Crystal	Space group	Case	Theory	DOS within ~0.2 eV of EF [states/eV per atom]
(11-20)-oriented YNi₄GaAl₂ surface	R-3m, no. 166	8.0 Å slab	HISS	0.382